DFT results

[r2SCAN+rVV10] a single Pb adatom on Cu(100): minimum adatom–Cu distance in the ground-state adsorption geometry = 2.68 angstrom, adatom height at the lowest-energy site, relative to the outermost atom of the clean surface = 1.98 angstrom, QTAIM (Bader) charge at the minimum-energy site = 0.28 e, absolute value of the Hirshfeld-projected spin moment on the adatom, most stable site = 0.00 μ_B